Calculated properties

When Sn3Si8Ge [P31m] is calculated with r2SCAN, the energy relative to the composition-weighted average of SnGe₃ and SnSi₃ in their P3m1 forms is 4.841 meV per atom.